First-principles data

We ran transition-state theory on optB88-vdW//r²SCAN+rVV10 (no better than guessing on published processes) on the initial uptake of MoO2Cl2 after the inhibitor butylphosphonic acid (100 Pa; a full layer wherever it stays) on bare Mo(110) versus amorphous Ta2O5 with 4.7 OH per nm² (precursor at 10 Pa) (remark: r2SCAN+rVV10 missed its lab check on sticking probabilities; first steps on ideal surfaces, not a film's selectivity; one patch of a glass that a learned potential made; the slab has a lower form; this approach missed its lab check on selectivity) and found that its log10 of the uptake rate ratio of Mo(110) to Ta2O5 at 250 °C is -17.7.